interstitial oxygen close to the interface of m-HfO2(001) with amorphous SiO2, 2.1 Å into the monoclinic HfO2 from interface 1, bonded to 1 O at charge +2, bonded to 1 Hf + 2 Si at charge -2; hybrid DFT (HSE06) (remark: one site in one model; the defect moves or rebonds away from this site; its depth differs with its charge); total spin magnetisation in charge state +2: 2 Bohr magnetons; nearest-neighbor distance of the O atom, to O, charge state +2: 1.190 Å; intrinsic atomic orbital (IAO) partial charge of O in charge state +2: 0.04 e; largest Hirshfeld-projected spin on any one atom, an O atom, charge state +2: 1.00 Bohr magnetons
interstitial O near the interface of orthorhombic Hf0.5Zr0.5O2(100) on amorphous SiO2, 0.4 Å into the orthorhombic Hf0.5Zr0.5O2 from interface 2, bonded to 1 Hf + 1 Si + 1 Zr at charge +2, bonded to 1 Hf + 1 Si + 1 Zr at charge -2; hybrid DFT (HSE06) (remark: one site in one model; the defect moves or rebonds away from this site); total spin magnetisation in charge state -1: 1 Bohr magnetons; shortest bond distance from the O atom, to a neighbouring Si, charge state -1: 1.706 Å; intrinsic atomic orbital (IAO) partial charge of O in charge state -1: -0.82 e; largest Hirshfeld-projected spin on any one atom, an O atom, charge state -1: 0.60 Bohr magnetons
C_i near the Al2O3/4H-SiC(0001) interface, C-face (000-1) 4H-SiC/a-Al2O3 interface 2, 0.5 Å on the Al2O3 side, bonded to 1 C + 3 Si in the +2 state and to 2 Al + 1 C + 1 Si in the -4 state; hybrid DFT (HSE06) (remark: one site in one model; involves a charge that breaks a bond of the interface's own); total spin magnetisation in charge state -2: 0.00 Bohr magnetons; shortest bond distance from the C atom, to a neighbouring O, charge state -2: 1.325 Å; intrinsic atomic orbital (IAO) partial charge of C in charge state -2: 0.13 e
oxygen-vacancy–hydrogen complex near the interface of an amorphous Al2O3 film on amorphous SiO2, depth in a-Al2O3 = 2.6 Å, relative to interface 1; hybrid DFT (HSE06) (remark: one site in one model; the passivant doesn't stay bonded at the defect; its depth differs with its charge); total spin magnetisation in charge state +3: 0.00 Bohr magnetons; shortest bond distance from the H atom, to a neighbouring O, charge state +3: 1.005 Å; intrinsic atomic orbital (IAO) partial charge of H in charge state +3: 0.41 e
isolated Br atom on unsupported graphene with a DV defect, as landed; r²SCAN+rVV10 (remark: the spin state depends on the k-mesh); net spin moment: 0.00 Bohr magnetons
an O vacancy with added Se near the interface of amorphous Al2O3 on amorphous InGaZnO4, 0.2 Å into the amorphous InGaZnO4 from interface 1; hybrid DFT (HSE06) (remark: one site in one model); total spin magnetisation in charge state 0: 0.00 Bohr magnetons; shortest bond distance from the Se atom, to a neighbouring Zn, charge state 0: 2.296 Å; intrinsic atomic orbital (IAO) partial charge of Se in charge state 0: -0.63 e
O vacancy with 2 of its neighboring O swapped for 2 N, near the a-SiO2/a-InGaZnO4 interface, depth in a-InGaZnO4 = 3.3 Å, relative to interface 1; hybrid DFT (HSE06) (remark: one site in one model); total spin magnetisation in charge state +3: 1 Bohr magnetons; largest Hirshfeld-projected spin on any one atom, an N atom, charge state +3: 0.56 Bohr magnetons
near-interfacial In_i defect in an a-HfO2/a-In3GaZn2O8 stack, 0.7 Å from interface 1 on the amorphous In3GaZn2O8 side, 5 O neighbours at q = +3, 1 Hf, 3 O and 1 Zn neighbours at q = +1; hybrid DFT (HSE06) (remark: one site in one model); total spin magnetisation in charge state +3: 0.00 Bohr magnetons; shortest bond distance from the In atom, to a neighbouring O, charge state +3: 2.058 Å; intrinsic atomic orbital (IAO) partial charge of In in charge state +3: 1.10 e